Calculated properties

HISS gives the point defect Mo_i in monoclinic hafnium oxide in No. 14 (spin-polarized, total moment 2 μB at charge state +2 and 1 μB at charge state +1, not the lowest-energy structure but a metastable one at charge state +1) (remark: the host also self-traps holes; such values missed their lab check) a PL band width W(0 K) for hole capture by the +1 state of 0.51 eV.